Simulation summary

alpha-UCdO4 was studied in r2SCAN, where its static relative permittivity equals 21.6.
B1 KBr was studied in PBEsol, where its static relative permittivity equals 5.3. Experimentally, KBr (Fm-3m) has a static permittivity of 4.9 (B1, 100 Hz to 10 GHz).
Al8P5As3 in Pm, No. 6 was studied in PBEsol (remark: doubtful), where its static relative permittivity equals 10.9.
Within PBEsol, Na2InGaSe4 in I-4, No. 82 is found to have a static relative permittivity of 9.1.
ScAlN2 in C2/m, No. 12 (lattice fixed to that of GaAlN2) was studied in PBEsol, where its static relative permittivity equals 27.5.
Within PBEsol, Mg3Nb2O8 in C2/m, No. 12 is found to have a static relative permittivity of 8.7.
Within r2SCAN, Mg2SnSiN4 in I-4, No. 82 (under biaxial strain of -1.5% in the (001) plane) is found to have a static relative permittivity of 8.7.
Within PBEsol, CdHfN2 in P3m1, No. 156 (remark: doubtful) is found to have a static relative permittivity of 35.6.